First-principles data

compound, system, method, remark, result
(0001) surface of β-Si3N4 bearing 6.0 Si-H bonds and 6.0 NH groups per square nanometer, "tricarbonyl(2,3-dimethylbutadiene)ruthenium adsorbed, 1.50 nm² supercell", transition-state theory on ωB97M-V//r²SCAN+rVV10, not checked against measurements, log10 of the rate constant of molecular desorption in s⁻¹ (150 °C) 10.9; log10 of the rate constant of molecular desorption in s⁻¹ (250 °C) 12.3
bare TiN(100), "reaction Ru(chd)(CO)3 → Ru(chd)(CO)2* + CO* (Ru(chd)(CO)3 = tricarbonyl(1,3-cyclohexadiene)ruthenium) at a full inhibitor layer of 3-hexyne (bound by hexyne → C6H9* + ½ H2; 2.8 per nm²), less one molecule per cell,, 1.78 nm² cell", optB88-vdW//r²SCAN+rVV10, "not checked against measurements; from a constrained structure, not a true saddle", "transition-state energy (relative to the separated reactants) -0.15 eV; activation barrier (from the adsorbed state) 0.90 eV; shift of the transition-state energy by the inhibitor (inhibited less uninhibited surface, each at its best site) 0.60 eV"
bare ruthenium(0001), "bis(acetylacetonato)dicarbonylruthenium adsorbed on a full inhibitor layer of acetylacetone (enol) (bound by Hacac → C5H7O2* + ½ H2; 2.5 per nm²), 1.57 nm² supercell", optB88-vdW//r²SCAN+rVV10, "not checked against measurements; the adsorbed precursor has a lower state, perhaps behind a barrier; the inhibitors move aside, over an unknown barrier", molecular adsorption energy (negative if bound) -0.92 eV
amorphous SiO2 with 4.1 OH per 100 Å² of surface, "bis(ethylcyclopentadienyl)ruthenium adsorbed on a full inhibitor layer of octylphosphonic acid (bound by OctPO3H2 + OH* → PC8H18O3* + H2O; 4.1 per nm²), 1.45 nm² supercell, gas pressure 10 Pa", transition-state theory on rev-vdW-DF2//r²SCAN+rVV10, not checked against measurements; one patch of a glass that a learned potential made; the slab has a lower form; with estimated vibrations, "log10 of the equilibrium fractional coverage by the intact molecule, ignoring reactions (250 °C) -9.6"
bare cobalt(0001), "(1-ethyl-1,4-cyclohexadiene)(ethylbenzene)ruthenium adsorbed, 1.47 nm² supercell", transition-state theory on rev-vdW-DF2//r²SCAN+rVV10, this method missed its lab check on desorption; the adsorbed molecule has a nearly broken bond, Arrhenius activation energy of molecular desorption (250 °C) 1.96 eV; log10 of the rate constant of molecular desorption in s⁻¹ (150 °C) -4.9; log10 of the rate constant of molecular desorption in s⁻¹ (250 °C) -0.4; log10 of the rate constant of molecular desorption in s⁻¹ (350 °C) 2.6; log10 of the rate constant of molecular desorption in s⁻¹ (450 °C) 4.7
amorphous HfO2 with 6.7 OH per 100 Å² of surface, "reaction HfCl4 → HfCl3* + Cl* at a full inhibitor layer of pinacolborane (bound by HBpin + H* → BC6H12O2* + H2; 3.3 per nm²), less one molecule per cell,, 1.19 nm² supercell, gas pressure 10 Pa", transition-state theory on ωB97M-V//r²SCAN+rVV10, "not checked against measurements; from a constrained structure, not a true saddle; one patch of a glass that a learned potential made; the product can fall back, so it assumes a further step that takes 1 s; the top may be a constrained point on the way into the layer; with estimated vibrations", "log10 of the net rate per site in s⁻¹, ignoring competing reactions (150 °C) 4.1; log10 of the net rate per site in s⁻¹, ignoring competing reactions (250 °C) 1.4; log10 of the net rate per site in s⁻¹, ignoring competing reactions (350 °C) -0.9"
bare copper(111), "reaction Co(CO)3(NO) → Co(CO)2(NO)* + CO* at a full inhibitor layer of butanethiol (bound by BuSH → C4H9S* + ½ H2; 6.1 per nm²), 1.48 nm² supercell, gas pressure 10 Pa", transition-state theory on rev-vdW-DF2//r²SCAN+rVV10, "not checked against measurements; from a constrained structure, not a true saddle; the inhibitors move aside, over an unknown barrier; with estimated vibrations", log10 of the rate constant of the reaction from the adsorbed state in s⁻¹ (250 °C) -24.5
bare tungsten(110), "reaction TaCl5 → TaCl4* + Cl* at a full inhibitor layer of butanethiol (bound by BuSH → C4H9S* + ½ H2; 6.1 per nm²), less one molecule per cell,, 1.48 nm² supercell", r²SCAN+rVV10, "not checked against measurements; the inhibitors move aside, over an unknown barrier; the reference layer relaxed to a lower form; the top may be a constrained point on the way into the layer", "transition-state energy (relative to the separated reactants) 0.71 eV; shift of the transition-state energy by the inhibitor (inhibited less uninhibited surface, each at its best site) 5.21 eV"
wurtzite CoO(0001) with 5.7 bridging OH per nm² (a model of cobalt's native oxide), "reaction O-H* + Mo(NtBu)2(NMe2)2 → O-Mo(NtBu)(NHtBu)(NMe2)2* (Mo(NtBu)2(NMe2)2 = bis(tert-butylimido)bis(dimethylamido)molybdenum), 1.40 nm² cell", HSE06-D3(BJ)//r²SCAN+rVV10, r2SCAN+rVV10 missed its lab check on barriers, activation barrier (from the adsorbed state) 0.51 eV; transition-state energy (relative to the separated reactants) -1.12 eV
bare molybdenum(110), "reaction C5H15N2Si* → CH3* + C4H12N2Si* at a full inhibitor layer of tris(dimethylamino)(methyl)silane (bound by SiMe(NMe2)3 → SiC5H15N2* + C2H6N*; 1.3 per nm²), 1.54 nm² supercell", transition-state theory on optB88-vdW//r²SCAN+rVV10, r2SCAN+rVV10 missed its lab check on layers' densities and losses; a higher saddle may lie on the way; with estimated vibrations, "Arrhenius activation energy of the forward reaction (250 °C) 0.82 eV; log10 of the rate constant of the forward reaction in s⁻¹ (250 °C) 4.7; log10 of the forward rate per site in s⁻¹, ignoring the reverse reaction (250 °C) 4.7"
clean NiAl(110), "tetrakis(dimethylamido)hafnium adsorbed on a full inhibitor layer of butanethiol (bound by BuSH → C4H9S* + ½ H2; 6.5 per nm²), less one molecule per cell,, 0.92 nm² supercell, gas pressure 10 Pa", transition-state theory on r²SCAN+rVV10, not checked against measurements; the reference layer relaxed to a lower form; with estimated vibrations, "log10 of the equilibrium fractional coverage by the intact molecule, ignoring reactions (250 °C) -7.9"
clean TiC(100), "reaction C4H9S* → C4H9* + S* at a full inhibitor layer of butanethiol (bound by BuSH → C4H9S* + H*; 2.5 per nm²), 1.21 nm² supercell", transition-state theory on rev-vdW-DF2//r²SCAN+rVV10, r2SCAN+rVV10 missed its lab check on layers' densities and losses; with estimated vibrations, log10 of the rate constant of the forward reaction in s⁻¹ (250 °C) 8.8
"SiC (4H polytype, (0001) surface, one H bound to each top Si)", "reaction Si-H* + Hf(MeCp)2Me(OMe) → Si-OMe* + HfH(MeCp)2Me (Hf(MeCp)2Me(OMe) = methoxo(methyl)bis(methylcyclopentadienyl)hafnium), 0.98 nm² supercell", r²SCAN+rVV10, on the hexagonally stacked one of this polytype's two terraces, Bader charge of the reacting Si atom at the transition state 2.85 e; Bader charge of the reacting H atom at the transition state -0.67 e; Bader charge of the reacting Hf atom at the transition state 2.22 e; Bader charge of the reacting O atom at the transition state -1.31 e
amorphous Al2O3 with 7.2 OH per 100 Å² of surface, "H2O adsorbed on a full inhibitor layer of butylphosphonic acid (bound by BuPO3H2 + OH* → PC4H10O3* + H2O; 5.4 per nm²), 1.11 nm² supercell", transition-state theory on r²SCAN+rVV10, this method missed its lab check on layers' densities and losses; one patch of a glass that a learned potential made; the reference surface relaxed to a lower form; the slab has a lower form, Arrhenius activation energy of molecular desorption (250 °C) 0.32 eV; log10 of the rate constant of molecular desorption in s⁻¹ (150 °C) 12.0; log10 of the rate constant of molecular desorption in s⁻¹ (250 °C) 12.7
"bare Mo(110) versus hydroxylated wurtzite ZnO(0001), with 5.6 bridging OH per nm²", "initial uptake of Mo(CO)6 with no inhibitor, precursor supplied at 10 Pa", transition-state theory on r²SCAN+rVV10 (no better than guessing on published processes), "this method missed its lab check on sticking probabilities; first steps on ideal surfaces, not a film's selectivity; this approach missed its lab check on selectivity; uptake on Mo(110) may be too high", log10 of the uptake rate on Mo(110) over that on ZnO (150 °C) 3.0
"(OH + H)/Si(100)-(2×1) (1 OH and 1 H per dimer, all OH on the same side of the row)", "reaction O-[C3H9Si]* + MoCl5 → O-MoCl4* + [C3H9Si]Cl at a full inhibitor layer of (dimethylamino)trimethylsilane (bound by SiMe3(NMe2) + H* → SiC3H9* + C2H7N; 3.4 per nm²), less one molecule per cell,, 1.18 nm² supercell, gas pressure 10 Pa", transition-state theory on HSE06-D3(BJ)//r²SCAN+rVV10, not checked against measurements; an electron may have moved between the precursor and the surface; an unconfirmed saddle; its electronic state is in doubt; with estimated vibrations, "log10 of the net rate per site in s⁻¹, ignoring competing reactions (250 °C) -11.8; log10 of the net rate per site in s⁻¹, ignoring competing reactions (400 °C) -9.5; log10 of the net rate per site in s⁻¹, ignoring competing reactions (550 °C) -8.0"